Calculated properties

1. 5-atom Mn cluster on bare Ta-terminated θ-TaN(0001), lowest flat-lying form: PBEsol minimum Mn–Mn distance within the cluster 2.25 Å, shortest interatomic distance to Ta in the surface 2.44 Å, Σq_Bader over the cluster atoms -0.78 e, net spin magnetisation of the cluster by Hirshfeld partitioning 12.9 Bohr magnetons, adhesion energy of the cluster to the support, without cluster relaxation energy (positive = attractive) 14.09 eV
2. a 2-atom Mn cluster on Ru(0001), with a full layer of H in fcc hollows, lowest heaped or upright form: r2SCAN+rVV10 minimum Mn–Mn distance within the cluster 2.52 Å, shortest interatomic distance to H in the surface 1.94 Å, Σq_Bader over the cluster atoms 0.86 e, net spin magnetisation of the cluster by Hirshfeld partitioning 0.6 Bohr magnetons, adhesion energy of the cluster to the support, without cluster relaxation energy (positive = attractive) 3.29 eV